Calculated properties

DFT (r2SCAN) gives Y substituting for Al at a mixed (a+c) threading dislocation in aluminum nitride in P6<sub>3</sub>mc (slip vector 1/3⟨11-23⟩, slip plane (1-100), line sense [0001], minimum-energy core found, single defect in a cell 10.0 Å long along the line) a d<sub>NN</sub>(Y), bulk, q = 0 of 2.16 angstrom, a net charge on the yttrium atom from Löwdin population analysis, for the bulk defect with total charge 0 of 1.02 e and a ΔV<sub>rel</sub> (bulk, q = 0) of 12.7 Å³.